Simulation summary

When antipolar orthorhombic Pbca ZrO2 with cation fractions of 12.5% aluminum and 6.25% tungsten (σ = 0, single SQS configuration, Zr26Al4W2O64) is calculated with LDA (remark: not checked against measurements), the total energy relative to monoclinic is 72.5 meV per formula unit. We ran HSE06 on r²SCAN+rVV10 geometries on Ga/V co-doped tetragonal ZrO2 (P42/nmc) with 6.25% Ga and 6.25% V on the cation sites (σ = 0, single SQS configuration, Zr28Ga2V2O64) (remark: the same calculation in r2SCAN+rVV10 missed its lab check; the tetragonal cell is distorted, and is tetragonal only on average) and found that its total energy relative to monoclinic is 15.8 meV per formula unit. We ran GGA-PBEsol on antipolar orthorhombic Pbca HfO2 with cation fractions of 9.38% aluminum and 9.38% phosphorus (σ = 0, single SQS configuration, Hf26Al3P3O64) (remark: not checked against measurements) and found that its total energy relative to monoclinic is 169.9 meV per formula unit.